DFT results

Compound	System	Theory	Remark	Result
H-terminated 4H-SiC(0001) (one H per surface Si)	surface Si atom (bonded to 3 C, and to O of the adsorbate; level with the adsorbate-free surface's top heavy atom) beside reacted atomic O (turned into OH (with H from the slab, on Si)), adsorbate coverage of 1.02 per nm²	r2SCAN+rVV10	other products may be lower	shortest bond length Si-C 1.87 Å; longest bond length Si-C 1.88 Å; bond length Si-O (to the adsorbate) 1.64 Å
clean (100) surface of silicon with p(2×2) ordering of buckled dimers	Si atom (in C3H9Si; bonded to 3 C, and to Si of the surface) of reacted SiMe3(NHSiMe3) (split into C3H9Si (on Si) and C3H10NSi (on Si)), adsorbate coverage of 0.85 per nm²	r2SCAN+rVV10	other products may be lower	shortest bond length Si-C 1.87 Å; longest bond length Si-C 1.88 Å; bond length Si-Si (to the surface) 2.36 Å; height above the adsorbate-free surface's top heavy atom 1.9 Å